First-principles data

Formula & Case & Theory & Remark & ΔE‡ (from the adsorbed state) [eV] & E$_{TS}$ − E(separated reactants) [eV] \\
\hline
non-crystalline SiO$_2$ with 4.1 surface OH groups per square nanometer & reaction MoOF4 → MoOF3* + F* (opening one of the surface's Si-O bonds), 1.45 nm² cell & ωB97M-V//r2SCAN+rVV10 & r2SCAN+rVV10 missed its lab check on barriers; one patch of a glass that a learned potential made; the slab has a lower form & 0.79 & -0.24 \\